Calculated properties

| Formula | System | Method | Remark | Minimum log10 ratio of the uptake rate on W(110) to that on Si$_3$N$_4$ at 150 °C | Minimum log10 ratio of the uptake rate on W(110) to that on Si$_3$N$_4$ at 250 °C | Minimum log10 ratio of the uptake rate on W(110) to that on Si$_3$N$_4$ at 350 °C | Upper limit of the common logarithm of the uptake rate on W(110) divided by that on Si$_3$N$_4$, 150 °C | Upper limit of the common logarithm of the uptake rate on W(110) divided by that on Si$_3$N$_4$, 250 °C | Upper limit of the common logarithm of the uptake rate on W(110) divided by that on Si$_3$N$_4$, 350 °C |
|---|---|---|---|---|---|---|---|---|---|
| adsorbate-free W(110) against non-crystalline Si$_3$N$_4$ with 4.3 NH$_2$ and 4.3 NH per square nanometre | initial uptake of Mo(C6H6)2 with no inhibitor, precursor supplied at 10 Pa | transition-state theory on rev-vdW-DF2//r2SCAN+rVV10 (no better than guessing on published processes) | this method missed its lab check on sticking probabilities; first steps on ideal surfaces, not a film's selectivity; one patch of a glass that a learned potential made; the limits are for a further step that takes 1 s or no time; the slab has a lower form; this approach missed its lab check on selectivity; uptake on Si3N4 may be too low; uptake on W(110) may be too high | 18.0 | 15.6 | 13.9 | 21.6 | 18.3 | 16.0 |